Calculated properties

Si-terminated fluorite CoSi2(111) / 7 atomic planes of N-terminated rock-salt TaN(111) / Si-terminated fluorite CoSi2(111) junction, stack listed bottom to top, 9:13:9 surface unit cells, maximum strain 0.4%, twist between close-packed rows of successive crystals 14° then 14°, leads aligned by r2SCAN (remark: an idealized interface; a layer is distorted or partly rebuilt) -> areal net Bader charge density of the lower CoSi₂ slab -1.2 e/nm², net Bader charge of the TaN normalised by interface area 2.0 e/nm², Bader net charge per unit area, upper CoSi₂ -0.8 e/nm²
clean InP(110) surface after uptake of 24.5 O atoms/nm², removal of one surface atom as In(g), cell area 1.47 nm² by HSE06//r2SCAN+rVV10 (remark: not checked against measurements; a rebuilt layer, which a real surface needn't reach; an upper bound) -> removal energy at the easiest site found, with any ligands taken from the surface 5.28 eV
HfO₂(001) (monoclinic, clean surface), O atom (bonded to C, and to 2 Hf of the surface) of intact adsorbed CO2, adsorbed at a surface density of 0.95 × 10¹⁴ per cm² by r2SCAN on r2SCAN+rVV10 geometries (remark: the surface is metastable, as it has a lower form) -> net Bader charge of the oxygen atom in the ground state -1.27 e, final-state partial charge on O from Bader analysis, including the charge of the core hole -0.73 e, Bader electrons gained by the adsorbate upon core-hole creation (overestimates the charge transfer) 0.37
α-cristobalite SiO₂(101) with a single-silanol density of 4.9 nm⁻², band of the Si-O stretch of OH bonded to Si (the lower in wavenumber of 2 such; one mode per cell) at the reacting site after the step Zn-O-H* + Hf(NMe2)4 → Zn-O-Hf(NMe2)3* + HNMe2 (earlier: ZnMe2 binds at O-H and loses Me as CH4, then H2O replaces the grafted group's Me with OH, releasing CH4), simulation cell of 1.6 nm² by rev-vdW-DF2 (remark: the product may have lower forms) -> average length of the bonds undergoing the stretching vibration 1.644 angstrom
a-InZnO (In:Zn = 1:1), O atom (bonded to 2 In and 2 Zn; 3.87 Å from the defect) at an O vacancy with one H 3.4 Å away (charge -1; as H on metal; the missing O was bonded to 3 In and 1 Zn; the metals nearest to the vacant site are Zn at 1.6 Å, In at 1.9 Å, In at 1.9 Å, In at 2.8 Å and In at 3.4 Å) by r2SCAN (remark: such values missed their lab check; a learned potential made the glass; it may ionize in a larger cell; metals trap two of the electrons, and in HSE06 such forms are almost never as stable as charge +1) -> C_Q (e²qQ/h) of ¹⁷O 3.92 MHz, EFG asymmetry parameter η 0.25
a regular Ge-O bond near the interface of Al2O3 on Ge(001), 0.1 Å into the amorphous Al2O3 from interface 1, the upper (001) face of Ge against Al2O3, total charge 0, reaction: Ge-O + H2 → Ge-H + H-O by r2SCAN+rVV10 (remark: one path at one site in one model; not checked against measurements) -> forward reaction barrier 0.78 eV, reverse reaction barrier 0.56 eV, reaction energy ΔEr (EFS − EIS) 0.22 eV
single Cu adatom on monolayer h-BN under 3% of biaxial tension by PBEsol (remark: the same calculation in r2SCAN+rVV10 missed its lab check on barriers) -> lowest hopping diffusion barrier 0.127 eV
homogeneous gas-phase protolytic reaction between MoI₄ and H₂O₂ producing Mo(OOH)I₃ and HI by PBE0-D3(BJ)//ωB97X-D3(BJ) (remark: the same calculation in ωB97M-V missed its lab check on activation energies) -> transition-state enthalpy relative to the separated reactants at 298 K for the triplet pathway 26.5 kJ/mol
otherwise H-covered Si(110), reaction BH3(g) → BH2* + H* (dissociative adsorption) at two bonded surface atoms (bare Si and bare Si), 1.25 nm² cell by r2SCAN+rVV10 (remark: this method missed its lab check on barriers; a higher saddle may lie on the way; the saddle covers only a later part of the step; the saddle covers only part of the step) -> activation energy of the reverse reaction 0.30 eV
the reaction SiCl4* → SiCl3* + Cl* on Si-terminated Mo3Si(110) precovered with 3.0 CO per nm², 1.35 nm² cell by harmonic transition-state theory on RPBE//rev-vdW-DF2 (remark: DFT didn't follow the whole path; may be too fast, as any rise to the separated fragments isn't counted; the reactant is unbound in this method, so this means little) -> log10(k1/s⁻¹), forward step, T = 200 °C 5.0, log10(k1/s⁻¹), forward step, T = 300 °C 6.2, log10(k1/s⁻¹), forward step, T = 400 °C 7.1
carborundum (No. 186), F_C at an a-type edge threading dislocation, 4H stacking, [0001] line with b = 1/3⟨11-20⟩, glide on (1-100), lowest-energy reconstruction found for the core, single defect per 10.1 Å length of dislocation by r2SCAN (remark: this method missed its lab check in Si; may not be converged with the cell's size; a better reconstructed core would probably bind less) -> dislocation binding energy with the Fermi level at the middle of the band gap, positive if attractive, defect charge +1 in the bulk and 0 at the dislocation core 5.48 eV, binding energy to the dislocation in charge state +1 (positive = attractive) 5.06 eV, binding energy to the dislocation in charge state 0 (positive = attractive) 6.62 eV
half-monolayer (2×1) phase of O in triply coordinated sites on Mo(110), surface O atom (bonded to 3 Mo, and to Hf of the adsorbate; 0.2 Å above the adsorbate-free surface's top heavy atom; one of 2 alike) beside reacted Hf(NEt2)4 (split into C12H30HfN3 (on O) and C4H10N (on Mo)), adsorbed at a surface density of 0.55 × 10¹⁴ per cm² by r2SCAN on r2SCAN+rVV10 geometries (remark: other products may be lower) -> net Bader charge of the oxygen atom in the ground state -1.20 e, final-state partial charge on O from Bader analysis, including the charge of the core hole -0.81 e
AlH(CH₃)₂* dissociation to Al(CH₃)₂* + H* on the (110) face of Al-terminated Al₃Ta carrying 8.6 CH₃O per nm², A = 1.4 nm² by harmonic transition-state theory on RPBE//rev-vdW-DF2 (remark: the surface itself rearranges; the layer rearranges into a higher form than its reference, and a lower one may exist; an adsorbed state may be short-lived; the layer has a lower arrangement that the search missed; the barrier may be too low, as DFT didn't follow the whole path; the reactant is unbound in this method, so this means little) -> log10(k1/s⁻¹), forward step, T = 200 °C 4.9, log10(k1/s⁻¹), forward step, T = 300 °C 6.2, log10(k1/s⁻¹), forward step, T = 400 °C 7.1
a-InZnO (In:Zn = 2:1), O atom (bonded to 4 In at 2.12 to 2.21 Å), quenched, defect-free, sample ID 3 by r2SCAN (remark: such values missed their lab check; a learned potential made the glass) -> C_Q (e²qQ/h) of ¹⁷O 1.79 MHz, EFG asymmetry parameter η 0.21
Si–O scission in SiF₃–OAl(OH)₃⁻ by OH⁻ in aqueous solution (cluster model for Al-bearing silicate), 3 additional explicit water molecules, 1 M etchant, associative mechanism by ωB97M-V/SMD//B3LYP-D4 (remark: this method missed its lab check; continuum solvation is poor at so high a charge; the metal has fewer neighbors than in many solids, so may react far more easily than its film; the metal may hold too few waters; forms with a further bridge, which can be much lower, were left out) -> ΔE‡_elec(gas) contribution to ΔG‡ (25 °C) 110.0 kJ/mol, continuum solvation contribution to the Gibbs energy of activation at 25 °C -47.8 kJ/mol, ΔZPVE term in ΔG‡ (25 °C) 0.0 kJ/mol, finite-temperature enthalpy correction to the Gibbs free energy barrier (without ZPVE) at 25 °C -3.2 kJ/mol, entropic component of the activation free energy (−TΔS, 25 °C) 7.5 kJ/mol
clean (100) surface of TiN, reaction AlMe2Cl → AlMeCl* + Me* (dissociative adsorption), surface supercell of 1.16 nm² by r2SCAN+rVV10 (remark: not checked against measurements; its electronic state is in doubt) -> energy of adsorption before reaction, with negative values for bound states -2.41 eV, E(product) − E(separated reactants) -0.55 eV, reaction energy for the lowest-energy site found, from separated reactants to product -1.13 eV
ordered AlSb₀.₅As₀.₅ (No. 115), carbon-on-antimony substitution, atomically ordered alloy, each species in equilibrium with its pure elemental phase by HSE06 (remark: not checked against measurements) -> formation energy for EF in the middle of the band gap 1.50 eV, q minimizing the formation energy E_f(q) at EF = Eg/2 above the VBM -1 e, formation energy at the VBM for charge state -1 2.17 eV
bare RuAl (110) substrate, surface Ru atom (bonded to H, 6 Al and 4 Ru, and to C of the adsorbate; 0.1 Å above the adsorbate-free surface's top heavy atom) beside intact adsorbed CoCp2, adsorbed at a surface density of 1.00 × 10¹⁴ per cm² by RPBE ΔSCF on r2SCAN+rVV10 geometries (remark: its lab check passed, but had no case like this; partly dissociated, with a bond stretched by over 18%; may be in another magnetic state; at best metastable, as a reacted form is lower) -> ΔBE(Ru 3d5/2) vs. the substrate peak 0.20 eV
a-InGaO (In:Ga = 1:2), In atom (bonded to 5 O; 2.93 Å from the defect) at an O vacancy with one H 4.3 Å away (charge +1; as H on metal; the missing O was bonded to 1 In and 2 Ga; the metals nearest to the vacant site are Ga at 1.9 Å, In at 2.0 Å, Ga at 2.3 Å, In at 2.9 Å and Ga at 3.5 Å) by LAK on r2SCAN geometries (remark: such values missed their lab check, which had only other elements; a learned potential made the glass) -> C_Q (e²qQ/h) of ¹¹⁵In 265 MHz
HN(CH3)2 adsorbed on Sc/Si-terminated ScSi(010) (axes c < a < b) by detailed balance with unit sticking on r2SCAN+rVV10//rev-vdW-DF2 (remark: the same calculation in rev-vdW-DF2 missed its lab check on binding energies) -> log10(kd/s⁻¹) for desorption at 200 °C 4.0, log10(kd/s⁻¹) for desorption at 300 °C 6.1, log10(kd/s⁻¹) for desorption at 400 °C 7.5
a-InZnO (In:Zn = 1:3), O atom (bonded to 4 Zn; 2.56 Å from the defect) at an O vacancy holding two H (charge 0; as two H on metals; the missing O was bonded to 1 In and 3 Zn; nearest metals In at 2.0 Å, Zn at 2.1 Å, Zn at 2.1 Å, Zn at 2.3 Å and In at 3.3 Å) by r2SCAN (remark: such values missed their lab check; a learned potential made the glass) -> C_Q (e²qQ/h) of ¹⁷O 2.32 MHz, EFG asymmetry parameter η 0.79
YAl₃N₄ (No. 8), lithium-on-aluminum substitution, alloy with ordered site occupancy, 2a crystallographic site with 4 adjacent nitrogen atoms, 1.95 Å away on average by r2SCAN (remark: this charge state isn't settled) -> shortest Li–N separation, defect charge +2 1.97 angstrom, displacement of Li from the lattice site in charge state +2 0.71 angstrom, shortest Li–N separation, defect charge +1 2.01 angstrom, displacement of Li from the lattice site in charge state +1 0.55 angstrom
β-Si3N4 (P63/m), Ag on Si's site, charge 0, spin 3/2, about Cs symmetry, nucleus: Si with 4 N at 1.72 to 1.73 Å, 1.73 Å from the atom with the most spin, the lower in axial coupling's size of 2 such by HSE06 (remark: the isotropic part lacks core polarization) -> ²⁹Si isotropic hyperfine coupling constant 7.50 MHz, anisotropic part b of the silicon-29 hyperfine interaction (where A∥ = a + 2b) -0.43 MHz
amorphous Ga-Zn oxide (Ga:Zn = 1:1), O atom (bonded to 2 Ga and 2 Zn; 2.70 Å from the defect) at an O vacancy holding one H (charge -1; as H on metal; the missing O was bonded to 2 Ga and 1 Zn; nearest metals Ga at 1.2 Å, Ga at 1.8 Å, Zn at 2.1 Å, Ga at 3.4 Å and Ga at 3.7 Å) by HSE06 on r2SCAN geometries (remark: such values missed their lab check; a learned potential made the glass; metals trap two of the electrons) -> C_Q (e²qQ/h) of ¹⁷O 3.10 MHz